Computed values

crystal; space group; system; theory; calculated bandgap energy [eV]; expt.
hexagonal Ca₂AgCuP₂; P6̄m2; -; DFT-PBEsol; 0.00; -
Lu4Se5S; P-1; -; TPSSh; 1.67; -
tetragonal Ta₂V₅; I4/mmm; in the unit cell of Ta₂Nb₅; DFT-HSE06; 0.00; -
MgZnTe2; I-42d; +0.5% biaxial strain in the (110) plane; SG4; 1.75; -
tetragonal VCo₃Al₂; P4/mmm; -; HISS; 0.00; -
monoclinic Mg₄TeS₃; Cm; -; DFT-HSE06; 2.80; -
orthorhombic PbCd₃Se₃Te; Pmm2; (010) plane strained biaxially by +1.5%; B3LYP; 2.27; -
Ti4CAs2N; P-3m1; -; r2SCAN+SOC; 0.00; -
rhombohedral tungsten disulphide; -; (0001) plane strained biaxially by +4.5%; LDA (VWN); 0.23; unstrained WS2 (3R, R3m): optical gap = 2.07 eV
wurtzite cadmium(II) oxide; -; -; DFT-HSE06; 0.88; CdO (Fm-3m): optical gap = 2.2 eV
ferroelectric LN; -; (112̄0) plane strained biaxially by +0.5%; DD-r2SCANH; 5.82; unstrained LiNbO3 (R3c): optical gap = 3.72 eV (single crystal, nominally pure, congruent composition (Li-deficient), optical transmission edge)
tetragonal Ti₅W₃; P4/mmm; -; DFT-r2SCAN; 0.00; -